Computed values

We ran HSEsol on a Ca2MoO5(100) slab (C2, no. 5) (4.3 Å thick film) and found that its EA is 1.79 eV. When an ultrathin sheet of HfSeH2 (R-3m, no. 166) (thickness of 3 layers) is calculated with TASK, the EA is 4.38 eV. We ran r2SCAN+SOC on a BaThSb2(11-20) slab (R-3m, no. 166) (9.2 Å thick film) and found that its EA is 3.02 eV. When a (11-20) film of Cs2KI3 (about 10 Å thick ({110} on the underlying cubic axes)) is calculated with SG4, the EA is 1.45 eV. When an ultrathin sheet of MoSeTe (Pnnm, no. 58) (thickness of 2 layers) is calculated with DFT-r2SCAN, the EA is 3.85 eV. We ran DFT-PBEsol on a Rb2AuCl(10-10) slab (R-3m, no. 166) (5.4 Å thick film) and found that its EA is 1.86 eV. We ran DFT-PBEsol on a MgAg2GeTe4(100) slab (I-42m, no. 121) (12.7 Å thick film) and found that its EA is 5.04 eV. We ran r2SCAN+rVV10 on a sheet of Pt4S3Se5 (remark: doubtful) and found that its EA is 4.24 eV. We ran DFT-r2SCAN on a rhombohedral BaBiO3(10-10) slab (R-3, no. 148) (7.1 Å thick film) and found that its EA is 3.89 eV. We ran DFT-HSE06 on an ultrathin sheet of Pd2GeO6 and found that its EA is 5.93 eV. When a RbGeO6I(11-20) slab (P312, no. 149) (7.6 Å thick film) is calculated with MGGAC, the EA is 4.79 eV. When a Rb2NaIrBr6(10-10) slab (P-3m1, no. 164) (19.1 Å thick film) is calculated with HLE17, the EA is 4.32 eV.